Simulation summary

Compound	Symmetry	Case	Functional	Remark	Surface energy [J/m2]
Fe2RhCo intermetallic	Cmcm, orthorhombic	(001)-oriented surface, 4.1 Å thin film	MACE-MPA-0 (machine-learned potential)	-	1.98
TiW5 intermetallic	Cmmm, orthorhombic	(010)-oriented surface, 20.2 Å thin film	EAM (force field)	-	2.68
CoNiCu2Al6	P3m1	(11-20) surface, 4.0 Å film	PET-OMat-S (machine-learned potential)	-	1.43
R-Nb2O5	C2/m	(100) surface, 12.9 Å film	DFT (LDA)	doubtful: it includes the strain energy of another functional's geometry	0.95
(100) orthorhombic osmium diboride surface	Pmmn, orthorhombic	7.2 Å thin film	DFT-PBE	doubtful: it includes the strain energy of another functional's geometry	2.68
(001) rock-salt hafnium nitride surface	Fm-3m, cubic	9.1 Å thin film	DFT-PBE	-	1.50
(11-20) ordered ZnS0.4Te0.6 surface	R3m, rhombohedral	4.1 Å thin film	DFT (LDA)	doubtful: it includes the strain energy of another functional's geometry	0.32
titanium cadmium aluminum carbide Ti4CdAlC2	P-6m2, hexagonal	(11-20)-oriented surface, 4.6 Å thin film	DFT-PBEsol	-	2.46